| formula | case | functional | remark | infrared intensity I⊥ (per cell, field perpendicular to the surface plane) [km/mol] |
|---|---|---|---|---|
| OH-terminated α-cristobalite SiO2(101) with 4.9 single Si-OH groups per nm² | band of the rock of CH3 bonded to Si (the highest in wavenumber of 3 such; 3 modes per cell) at the reacting site before the step O-SiMe3* + MoO2Cl2 → O-MoO2Cl* + SiMe3Cl (earlier: SiMe3(NMe2) binds at O-H and loses NMe2 as HNMe2), 1.6 nm² cell | r2SCAN+rVV10 | not checked against measurements | 25 |
| (10-10) surface of β-Si3N4 bearing 4.5 NH2 and 4.5 NH per square nanometer | band of the rock of NH2 bonded to Si (the higher in wavenumber of 2 such; 2 modes per cell) at the reacting site after the step N-H* + HfCl4 → N-HfCl3* + HCl, 1.3 nm² cell | r2SCAN+rVV10 | not checked against measurements; the product may have lower forms | 2.1 |
| Si(100)-(2×1) with coadsorbed NH2 and H (one pair per dimer, all NH2 along one edge of the dimer row) | band of the twist of CH2 bonded to C and N (mixed with the wag of CH2 bonded to C and N; 3 modes per cell) at the reacting site after the step N-H* + Hf(NEtMe)4 → N-Hf(NEtMe)3* + HNEtMe, 1.2 nm² cell | rev-vdW-DF2 | not checked against measurements; the product may have lower forms | 4.0 |